Simulation summary

| compound | space group | lab value | functional | result |
|---|---|---|---|---|
| C3Nb2Ta | #8 | - | r2SCAN meta-GGA | mass density 9.965 g/cc; nearest-neighbor distance averaged over all atoms 2.234 angstrom; unit cell dimension a 11.98 angstrom; b-axis length 3.108 angstrom; cell parameter along the c axis 7.590 angstrom; conventional unit cell angle β 108.1 ° |
| defect chalcopyrite CdGa2S4 | I-4 | density 4.03 g/cm³ (defect chalcopyrite), a = 5.577, c = 10.08 Å (defect chalcopyrite, 298 K) | DFT (PBE) | mass density 3.831 g/cc; nearest-neighbor distance averaged over all atoms 2.346 angstrom; unit cell dimension a 5.640 angstrom; S-site bond length averaged over the 3 nearest neighbours 2.396 angstrom |